Q: What does MACE-MPA-0 (machine-learned potential) give for NaZnCl3 in R-3?
A: The V/N is 23 Å³/atom.